r2SCAN+rVV10 shifted to the HSE06 gap gives Cl₆Cs₂MgZn [R3̄m] an optical absorption edge at 1 μm⁻¹ (direct transitions only) of 5.28 eV, a calculated absorption onset relative to the band gap of 0.29 eV, an optical absorption edge at 10 μm⁻¹ (direct transitions only) of 6.55 eV, a direct-transition absorption coefficient α(589 nm) of 0.00 per μm and a maximum theoretical PV efficiency for a 0.5-micrometer-thick absorber (direct absorption only) of 0.0 %.
r2SCAN+U shifted to the HSE06 gap gives Mn(BF4)F [C2/c] an optical absorption edge at 1 μm⁻¹ (direct transitions only) of 6.86 eV, a calculated absorption onset relative to the band gap of 0.76 eV, an optical absorption edge at 10 μm⁻¹ (direct transitions only) of 6.92 eV, a direct-transition absorption coefficient α(589 nm) of 0.00 per μm and a maximum theoretical PV efficiency for a 0.5-micrometer-thick absorber (direct absorption only) of 0.0 %.